Co<sub>3</sub>RhCu<sub>4</sub>Al<sub>8</sub> in #44 by HSE06 hybrid DFT (remark: doubtful: it includes the strain energy of another functional's geometry) => enthalpy of mixing ΔH<sub>mix</sub> from the Cmme end members RhCuAl<sub>2</sub> and CoCuAl<sub>2</sub> 4.391 meV atom⁻¹